PdNi5 (C2/m) by PBEsol -> lattice constant a 8.288 Å, lattice constant b 2.538 Å, lattice constant c 7.017 Å, density 9.901 g/cm³, mean distance to the nearest neighbour 2.444 Å, β of the conventional cell 114.7 °
PtPdGeSi (0 1 0) (Pmc2₁, no. 26), 12.2 Å thick film by PBEsol -> mean distance to the nearest neighbour 2.437 Å, distance between the film's outermost nuclei 10.89 Å, shortest distance between two atoms 2.359 Å
WGeSi, (110)-oriented film, ~9 Å thick, outermost Ge replaced by Sn by PBE -> density of states within about 0.2 eV of the Fermi level 0.712 states/eV per atom
Zr₂CO (1 1 0) (P4/mmm, no. 123), 6.9 Å thick film by SevenNet-l3i5 (machine-learned potential) -> surface energy 1.20 J/m2